Formula & Space group & Method & Elastic Debye temperature [K] \\
\hline
Ag1 Cd1 S4 Tl1 Zn1 & I$\bar{4}$ & DFT (r2SCAN) & 212.1 \\
Nb1 Ru1 Ta1 & Fmm2 & DFT (PBEsol) & 302.4 \\
Ca3 Sr4 Zn2 & C2/m & DFT (PBEsol) & 125.6 \\
Nb1 Sb1 Ti1 Zr1 & I4/mmm & hybrid DFT (HSE06) & 378.2 \\
HfAu5 & C2/m & DFT (PBEsol) & 182.1 \\
N1 Ti5 & C2/c & MACE-MPA-0 (machine-learned potential) & 365.4 \\
C6 Ta5 W1 & C2/m & DFT (PBEsol) & 591.3 \\
Cu1 Nb1 Sn1 & Pnma & DFT (PBEsol) & 337.3 \\
Ag4 Au5 In2 & Pbam & DFT (PBEsol) & 167.4 \\
Ru3 W1 & I4/mmm & DFT (PBEsol) & 493.8 \\
ordered CdSe$_{0.5}$S$_{0.5}$ & Cmmm & Stillinger-Weber (force field) & 258.4 \\
Bi1 Cu4 Sb3 Sr4 & Imm2 & DFT (r2SCAN) & 267.2 \\
La1 Lu3 O6 & Cm & hybrid DFT (HSE06) & 339.6 \\
CuAgGa2Se4 & I-4 & DFT (PBEsol) & 242.0 \\
Cu8 Ga1 Si2 & Immm & MACE-MPA-0 (machine-learned potential) & 328.4 \\
Al1 Au2 In1 Ti2 & Amm2 & DFT (PBEsol) & 298.8 \\
Cl3 Fr4 I3 K2 & P$\bar{3}$m1 & DFT (r2SCAN) & 103.1 \\
Co1 Ir1 Ti4 & P4/mmm & DFT (PBEsol) & 434.0 \\
Ge1 Sc5 Se5 & C2/m & DFT (r2SCAN) & 382.9 \\
In1 N1 Ti3 & C2/m & DFT (PBEsol) & 460.3 \\
Au1 Ba2 Se1 & Pmmn & DFT (PBEsol) & 155.8 \\
Al1 Au1 Hf1 & P$\bar{6}$m2 & DFT (PBEsol) & 307.4 \\
Ag1 Al2 Cu1 Te4 & I$\bar{4}$ & BEEF-vdW & 205.7 \\
As4 Ga1 In4 P1 & Cm & DFT (PBEsol) & 262.1 \\
Sc3Zn7Ga2 & C2/m & DFT (PBEsol) & 370.1 \\
Al1 Ga1 S1 Te2 & Cc & PET-OMAD-S (machine-learned potential) & 210.9 \\
Ge6 Ta1 Zr2 & C222 & DFT (PBEsol) & 443.0 \\
Pd1 Ti5 & P2/m & DFT (r2SCAN) & 336.1 \\
S6 Sn1 Sr5 & C2/m & PET-MAD-S 1.6 (machine-learned potential) & 328.7 \\
Li1 Pd2 Pt1 & Cmmm & DFT (r2SCAN) & 302.5 \\
ordered In$_{0.5}$Ga$_{0.5}$Se & P$\bar{1}$ & DFT (r2SCAN) & 158.8 \\
Ge1 Lu1 & P2$_{1}$/m & DFT (r2SCAN) & 296.9 \\